| Crystal | Symmetry | Functional | Remark | Electron effective mass [m_e] |
|---|---|---|---|---|
| BaIn2Te2Se2 | C2 | BEEF-vdW | - | 0.33 |
| cubic Ba2H6Ru | Fm-3m | r2SCAN meta-GGA | - | 1.11 |
| orthorhombic Br2FrKNaORb | Imm2 | DFT-LDA | - | 0.30 |
| orthorhombic GePb4Te5 | Immm | GGA-PBEsol | - | 0.12 |
| monoclinic Br3Cl3K2Te | Cm | HSE06 hybrid DFT | doubtful | 0.77 |
| tetragonal AgAlCd2Se4 | I-42m | r2SCAN meta-GGA | - | 0.13 |
| trigonal BiF6LiZn | P3 | r2SCAN+D3(BJ)+SOC | - | 2.09 |
| GaAl2As3 | C2221 | mBJ | doubtful | 0.42 |